Relaxed structures from a DFT study of these cases:
- a C dangling bond (backed by three C, a C on a Si site of the top layer) with added Br near the interface of SiO2 on the polar faces of 4H-SiC (model 4)
- a C dangling bond (backed by three C, a C on a Si site of the top layer) near the interface of SiO2 on the polar faces of 4H-SiC (model 4)

They can include metastable forms and reference structures, such as a clean host or a free molecule. Learned potentials proposed many of the starting structures, and made any amorphous part.

A periodic cell (BrC92H7O62Si118), relaxed in HSE06:
280
Lattice="11.0972 0 0 -0.4268 11.089 0 -0.2095 -0.4619 25.8273" pbc="T T T"
C 10.219 9.208 0.566
C 1.65 0.388 0.73
C 9.741 1.119 0.733
C 6.715 1.915 0.702
C 0.768 3.326 0.725
C 8.89 4.116 0.669
C 7.18 9.959 0.688
C 3.773 2.569 0.847
C 5.925 4.711 0.822
C 2.949 5.529 0.794
C -0.039 6.277 0.777
C 8.049 7.027 0.812
C 5.073 7.732 0.844
C 2.189 8.559 0.774
C 4.185 10.66 0.762
Si 6.32 0.148 1.27
Si 8.454 2.368 1.313
Si 1.684 6.786 1.321
Si 9.773 7.516 1.325
Si 0.808 9.74 1.324
Si 8.923 10.453 1.268
Si 3.353 0.836 1.393
Si 0.354 1.604 1.357
Si 2.483 3.812 1.371
Si 10.599 4.566 1.357
Si 7.63 5.3 1.392
Si 4.648 6 1.378
Si 6.773 8.236 1.398
Si 5.449 3.053 1.533
Si 3.844 8.966 1.532
C 6.352 0.124 3.204
C 0.365 1.594 3.244
C 8.472 2.345 3.222
C 10.605 4.553 3.247
C 1.665 6.787 3.231
C 9.766 7.52 3.229
C 0.796 9.72 3.225
C 8.913 10.456 3.19
C 3.356 0.841 3.278
C 2.492 3.808 3.267
C 7.626 5.289 3.277
C 4.658 6.012 3.276
C 6.777 8.253 3.278
C 5.479 3.055 3.364
C 3.811 8.982 3.363
Si 9.751 1.099 3.846
Si 1.643 0.357 3.872
Si 6.782 1.828 3.893
Si 3.76 2.569 3.918
Si 0.784 3.32 3.876
Si 8.905 4.057 3.881
Si 5.926 4.794 3.92
Si 2.933 5.538 3.871
Si -0.051 6.287 3.854
Si 8.063 7.021 3.88
Si 5.087 7.737 3.922
Si 2.076 8.494 3.891
Si 10.185 9.235 3.856
Si 7.204 9.982 3.854
Si 4.231 10.722 3.902
C 9.749 1.099 5.743
C -0.059 6.279 5.745
C 10.18 9.238 5.745
C 1.643 0.36 5.758
C 6.779 1.832 5.779
C 3.774 2.572 5.788
C 0.784 3.315 5.758
C 8.904 4.05 5.766
C 5.925 4.794 5.791
C 2.929 5.537 5.755
C 8.054 7.015 5.766
C 5.074 7.749 5.792
C 2.07 8.497 5.769
C 7.199 9.981 5.75
C 4.223 10.719 5.78
Si 8.053 0.605 6.405
Si 5.069 1.347 6.415
Si 2.063 2.09 6.394
Si 10.179 2.818 6.397
Si 7.203 3.558 6.412
Si 4.208 4.303 6.392
Si 1.218 5.042 6.375
Si 9.332 5.778 6.385
Si 6.347 6.518 6.41
Si 3.356 7.26 6.393
Si 0.36 8.004 6.384
Si 8.473 8.746 6.383
Si 5.498 9.482 6.406
Si 2.506 10.224 6.391
Si 10.603 10.962 6.381
C -0.068 -0.12 8.271
C 8.046 0.606 8.3
C 5.067 1.342 8.306
C 2.065 2.098 8.277
C 10.178 2.816 8.299
C 7.202 3.558 8.306
C 4.211 4.296 8.269
C 1.217 5.04 8.258
C 9.323 5.776 8.274
C 6.331 6.516 8.291
C 3.353 7.257 8.276
C 0.356 8.004 8.274
C 8.465 8.744 8.275
C 5.494 9.481 8.303
C 2.505 10.224 8.279
Si 1.646 0.375 8.881
Si 9.745 1.091 8.933
Si 6.772 1.837 8.939
Si 3.779 2.577 8.89
Si 0.786 3.329 8.911
Si 8.911 4.055 8.929
Si 5.91 4.787 8.907
Si 2.928 5.521 8.876
Si -0.063 6.266 8.877
Si 8.036 7.011 8.886
Si 5.055 7.755 8.915
Si 2.074 8.493 8.884
Si 10.171 9.248 8.885
Si 7.2 9.976 8.934
Si 4.209 10.704 8.933
C 1.647 0.386 10.747
C 2.93 5.504 10.743
C -0.06 6.264 10.746
C 9.733 1.087 10.837
C 6.768 1.839 10.836
C 3.78 2.569 10.761
C 0.782 3.337 10.807
C 8.913 4.06 10.83
C 5.901 4.78 10.79
C 8.026 7.01 10.752
C 5.048 7.757 10.806
C 2.071 8.486 10.756
C 10.172 9.253 10.759
C 7.197 9.98 10.835
C 4.205 10.697 10.837
Si 1.658 6.74 11.342
Si 9.753 7.509 11.31
Si 0.799 9.747 11.338
Si 3.351 0.867 11.408
Si 0.351 1.601 11.396
Si 5.46 3.055 11.433
Si 2.512 3.781 11.408
Si 7.605 5.284 11.405
Si 4.615 6.021 11.39
Si 6.766 8.251 11.422
Si 6.341 0.118 11.483
Si 8.471 2.344 11.484
Si 10.616 4.581 11.484
Si 3.748 8.966 11.465
Si 8.903 10.44 11.509
C 9.746 7.507 13.122
C 0.325 1.605 13.248
C 1.695 6.68 13.182
C 0.839 9.794 13.173
C 3.383 1.02 13.321
C 2.629 3.646 13.325
C 7.564 5.272 13.283
C 4.593 6.027 13.26
C 6.772 8.248 13.311
C 6.336 0.124 13.391
C 8.447 2.361 13.404
C 5.287 3.006 13.353
C 3.719 8.961 13.419
C 10.643 4.611 13.474
C 8.91 10.405 13.523
C 3.761 2.546 13.731
Si 1.634 0.411 13.848
Si 8.096 7.016 13.801
Si 0.825 3.273 13.949
Si 5.812 4.783 13.884
Si 2.932 5.457 13.886
Si -0.004 6.477 13.912
Si 5.081 7.712 13.911
Si 1.893 8.417 13.9
Si 10.344 9.1 13.916
Si 9.753 1.099 13.982
Si 6.721 1.866 14.03
Si 8.863 4.118 14.012
Si 4.175 10.727 13.959
Si 7.13 9.94 14.066
C 0.376 8.012 15.121
O 8.444 6.996 15.407
O 1.394 0.402 15.482
O 5.706 4.949 15.508
O 2.817 5.475 15.52
O 5.375 7.537 15.524
O 9.988 1.179 15.617
O 0.748 3.015 15.584
O 8.632 4.38 15.635
O 4.218 10.517 15.585
O 6.963 1.98 15.655
Br 3.767 2.441 15.683
O 6.775 9.898 15.7
Si 0.397 1.518 16.149
H 0.384 8.074 16.202
Si 8.479 5.775 16.476
Si 5.641 6.249 16.487
Si 5.435 10.211 16.607
Si 2.93 5.539 17.133
Si 6.747 1.877 17.255
O 7.071 6.069 17.283
O 9.808 5.785 17.385
O 4.338 6.317 17.449
O 6.12 0.427 17.514
O 1.471 6.138 17.539
O 0.527 1.451 17.733
O 5.71 3.011 17.743
O 4.919 9.203 17.788
O 3.25 4.207 18.005
O 8.059 1.902 18.225
Si -0.001 6.244 18.228
O -0.329 7.796 18.576
Si 4.536 3.518 18.73
Si 0.254 0.901 19.22
O 10.522 10.408 19.165
Si 4.595 9.643 19.327
O 3.932 -0.26 19.457
O 3.835 2.292 19.459
O 0.069 5.274 19.542
Si -0.003 8.974 19.632
O 10.143 1.798 19.832
Si 8.52 1.948 19.79
O 5.374 4.404 19.806
O 1.595 9.021 19.784
O 5.956 10.065 20.03
O 1.623 1.002 20.077
Si 3.238 1.002 20.173
O 2.276 6.488 20.244
O 4.046 8.392 20.207
O 7.914 3.365 20.349
Si 2.548 8.038 20.64
O 8.008 0.759 20.782
Si 1.103 5.477 20.752
Si 6.471 3.896 20.898
O 8.233 9.253 20.949
O 10.574 8.512 21.094
Si 7.076 10.353 21.114
O 1.811 4.172 21.402
O 5.839 2.594 21.611
O 3.662 1.113 21.746
O 8.605 6.752 21.762
Si 9.161 8.269 21.812
O 6.611 5.115 21.94
O 0.404 6.197 22.022
O 2.163 8.215 22.219
Si 4.589 2.181 22.52
O 6.556 10.068 22.627
Si 7.529 6.112 22.794
O 3.804 3.536 22.93
Si 2.448 4.375 22.896
Si 1.393 7.029 23.029
O 2.603 5.95 23.312
O 6.657 7.378 23.402
O 9.201 8.584 23.415
Si 6.255 8.942 23.756
O 5.205 1.57 23.898
O 8.275 5.193 23.942
O 4.65 9.025 23.98
O 0.99 1.421 24.133
O 7.66 2.566 24.075
O 10.131 3.255 24.118
O 1.494 3.9 24.083
O -0.001 10.055 24.096
O 2.98 -0.347 24.168
O 0.337 7.467 24.176
Si 10.386 8.68 24.526
Si 8.667 3.736 24.609
Si 1.483 0 24.703
Si 0.483 2.841 24.706
Si 6.276 2.288 24.879
Si 3.472 9.62 24.9
O 7.04 9.457 25.077
O 5.748 3.841 25.249
O 2.455 8.331 25.231
H 9.538 0.67 25.462
H 2.771 5.075 25.531
H -0.251 5.803 25.51
H 3.634 2.117 25.582
H 7.799 6.56 25.55
H 4.803 7.28 25.579

A periodic cell (BrC92H7O62Si118, charge +1, net moment 1 μB), relaxed in HSE06:
280
Lattice="11.0972 0 0 -0.4268 11.089 0 -0.2095 -0.4619 25.8273" pbc="T T T"
C 10.219 9.208 0.562
C 1.65 0.388 0.726
C 9.741 1.12 0.729
C 6.714 1.917 0.699
C 0.766 3.326 0.722
C 8.889 4.117 0.665
C 7.18 9.959 0.68
C 3.772 2.57 0.843
C 5.926 4.71 0.816
C 2.948 5.53 0.79
C -0.039 6.277 0.773
C 8.049 7.029 0.808
C 5.073 7.732 0.84
C 2.191 8.56 0.768
C 4.186 10.661 0.759
Si 6.319 0.152 1.264
Si 8.452 2.37 1.307
Si 1.683 6.789 1.314
Si 9.773 7.519 1.319
Si 0.805 9.743 1.319
Si 8.923 10.455 1.262
Si 3.351 0.838 1.387
Si 0.353 1.605 1.351
Si 2.479 3.814 1.365
Si 10.597 4.566 1.351
Si 7.63 5.302 1.387
Si 4.646 6.003 1.373
Si 6.772 8.238 1.393
Si 5.446 3.053 1.527
Si 3.845 8.97 1.528
C 6.354 0.124 3.201
C 0.366 1.594 3.24
C 8.473 2.345 3.219
C 10.605 4.553 3.243
C 1.665 6.787 3.226
C 9.767 7.52 3.225
C 0.797 9.72 3.221
C 8.914 10.456 3.186
C 3.357 0.841 3.274
C 2.492 3.808 3.263
C 7.626 5.289 3.273
C 4.659 6.012 3.272
C 6.778 8.254 3.274
C 5.479 3.055 3.36
C 3.812 8.982 3.36
Si 9.753 1.098 3.842
Si 1.645 0.356 3.868
Si 6.785 1.827 3.889
Si 3.762 2.567 3.915
Si 0.785 3.318 3.872
Si 8.907 4.055 3.877
Si 5.929 4.791 3.917
Si 2.935 5.536 3.867
Si -0.049 6.285 3.85
Si 8.065 7.019 3.877
Si 5.09 7.736 3.919
Si 2.079 8.493 3.888
Si 10.187 9.233 3.852
Si 7.207 9.981 3.852
Si 4.234 10.722 3.898
C 9.749 1.099 5.741
C -0.06 6.279 5.742
C 10.18 9.239 5.742
C 7.199 9.982 5.748
C 1.643 0.36 5.755
C 6.779 1.833 5.776
C 3.774 2.572 5.786
C 0.784 3.316 5.755
C 8.904 4.051 5.763
C 5.924 4.794 5.788
C 2.929 5.538 5.752
C 8.054 7.016 5.763
C 5.074 7.749 5.789
C 2.07 8.498 5.766
C 4.223 10.72 5.778
Si 8.055 0.604 6.404
Si 5.071 1.346 6.414
Si 2.064 2.089 6.393
Si 10.18 2.817 6.396
Si 7.205 3.557 6.411
Si 4.209 4.302 6.391
Si 1.219 5.041 6.373
Si 9.333 5.777 6.384
Si 6.348 6.517 6.409
Si 3.357 7.259 6.392
Si 0.362 8.003 6.383
Si 8.475 8.745 6.383
Si 5.5 9.481 6.406
Si 2.508 10.223 6.39
Si 10.605 10.962 6.379
C -0.069 -0.118 8.269
C 8.046 0.607 8.299
C 5.067 1.343 8.304
C 2.064 2.1 8.274
C 10.177 2.817 8.297
C 7.201 3.559 8.305
C 4.21 4.298 8.267
C 1.216 5.041 8.255
C 9.322 5.777 8.272
C 6.33 6.517 8.289
C 3.352 7.258 8.275
C 0.356 8.006 8.271
C 8.465 8.746 8.274
C 5.493 9.482 8.302
C 2.505 10.225 8.277
Si 1.644 0.378 8.882
Si 9.743 1.094 8.936
Si 6.77 1.839 8.941
Si 3.777 2.579 8.892
Si 0.784 3.332 8.913
Si 8.909 4.058 8.931
Si 5.908 4.789 8.908
Si 2.926 5.524 8.878
Si -0.065 6.269 8.879
Si 8.034 7.014 8.887
Si 5.053 7.758 8.917
Si 2.072 8.496 8.886
Si 10.169 9.251 8.887
Si 7.198 9.979 8.937
Si 4.207 10.707 8.935
C 1.648 0.387 10.746
C 2.93 5.504 10.742
C -0.059 6.264 10.746
C 9.733 1.088 10.836
C 6.769 1.84 10.836
C 3.78 2.57 10.76
C 0.782 3.338 10.806
C 8.913 4.061 10.83
C 5.9 4.78 10.789
C 8.026 7.011 10.751
C 5.048 7.757 10.805
C 2.071 8.486 10.756
C 10.172 9.254 10.758
C 7.197 9.981 10.835
C 4.205 10.697 10.837
Si 1.656 6.743 11.347
Si 9.751 7.511 11.314
Si 0.797 9.75 11.342
Si 3.35 0.869 11.412
Si 0.35 1.604 11.4
Si 5.457 3.056 11.437
Si 2.511 3.783 11.413
Si 7.602 5.286 11.409
Si 4.613 6.023 11.395
Si 6.764 8.254 11.428
Si 6.338 0.121 11.489
Si 8.47 2.346 11.49
Si 10.614 4.584 11.49
Si 3.746 8.967 11.471
Si 8.901 10.443 11.516
C 9.745 7.508 13.124
C 0.326 1.607 13.248
C 1.696 6.681 13.184
C 0.84 9.796 13.175
C 3.384 1.021 13.321
C 2.629 3.646 13.325
C 7.563 5.273 13.284
C 4.592 6.027 13.261
C 6.772 8.249 13.312
C 6.335 0.126 13.392
C 8.447 2.363 13.405
C 5.286 3.006 13.353
C 3.718 8.961 13.42
C 10.642 4.612 13.475
C 8.909 10.407 13.523
C 3.763 2.545 13.735
Si 8.097 7.015 13.808
Si 1.635 0.411 13.854
Si 5.813 4.782 13.892
Si 2.932 5.455 13.894
Si -0.003 6.477 13.919
Si 5.082 7.71 13.918
Si 1.893 8.416 13.907
Si 10.347 9.098 13.923
Si 9.755 1.099 13.989
Si 6.723 1.867 14.039
Si 0.827 3.272 13.955
Si 8.863 4.118 14.019
Si 4.176 10.725 13.967
Si 7.13 9.939 14.074
C 0.378 8.011 15.125
O 8.447 6.994 15.41
O 1.393 0.403 15.484
O 5.704 4.949 15.511
O 2.817 5.474 15.523
O 5.377 7.534 15.527
O 9.99 1.18 15.619
O 0.75 3.014 15.586
O 8.628 4.38 15.637
O 4.218 10.513 15.588
O 6.966 1.981 15.657
Br 3.771 2.441 15.681
O 6.774 9.897 15.702
Si 0.398 1.518 16.159
H 0.385 8.072 16.206
Si 8.478 5.774 16.484
Si 5.639 6.248 16.496
Si 5.435 10.21 16.616
Si 2.927 5.538 17.14
Si 6.748 1.879 17.262
O 7.07 6.068 17.286
O 9.81 5.782 17.383
O 6.12 0.429 17.514
O 1.468 6.136 17.538
O 4.334 6.318 17.452
O 0.53 1.451 17.739
O 5.707 3.013 17.739
O 4.92 9.2 17.791
O 3.25 4.202 18.003
O 8.061 1.905 18.226
Si -0.003 6.242 18.233
O -0.332 7.795 18.573
Si 4.535 3.515 18.733
Si 0.255 0.899 19.227
O 10.522 10.406 19.165
Si 4.594 9.639 19.331
O 3.93 -0.264 19.456
O 3.835 2.286 19.458
O 0.067 5.269 19.543
Si -0.003 8.973 19.631
O 10.145 1.799 19.834
Si 8.523 1.95 19.793
O 5.374 4.401 19.807
O 1.595 9.017 19.781
O 5.955 10.065 20.03
O 1.623 0.999 20.082
Si 3.238 0.997 20.173
O 2.273 6.483 20.246
O 4.046 8.387 20.21
O 7.916 3.367 20.349
Si 2.547 8.034 20.639
O 8.008 0.761 20.782
Si 1.1 5.472 20.753
Si 6.471 3.895 20.897
O 8.232 9.254 20.947
O 10.575 8.508 21.093
Si 7.077 10.355 21.111
O 1.809 4.168 21.404
O 5.844 2.59 21.61
O 3.663 1.11 21.746
O 8.601 6.75 21.758
Si 9.16 8.266 21.806
O 6.607 5.111 21.944
O 0.4 6.191 22.024
O 2.16 8.212 22.219
Si 4.59 2.179 22.515
O 6.558 10.069 22.626
Si 7.527 6.112 22.79
O 3.811 3.537 22.927
Si 2.454 4.373 22.893
Si 1.391 7.024 23.024
O 2.601 5.948 23.315
O 6.657 7.378 23.406
O 9.199 8.579 23.412
Si 6.258 8.942 23.748
O 5.203 1.57 23.897
O 8.273 5.197 23.945
O 4.652 9.024 23.982
O 0.981 1.418 24.131
O 7.663 2.565 24.075
O 10.134 3.265 24.115
O 1.509 3.894 24.09
O 0 10.051 24.093
O 2.981 -0.344 24.167
O 0.34 7.463 24.179
Si 10.387 8.675 24.515
Si 8.668 3.74 24.6
Si 1.481 0 24.694
Si 0.484 2.843 24.698
Si 6.275 2.289 24.87
Si 3.473 9.622 24.892
O 7.041 9.461 25.075
O 5.749 3.842 25.248
O 2.455 8.334 25.232
H 9.538 0.67 25.458
H 2.769 5.077 25.527
H -0.249 5.804 25.507
H 7.801 6.558 25.545
H 3.633 2.117 25.578
H 4.804 7.28 25.575
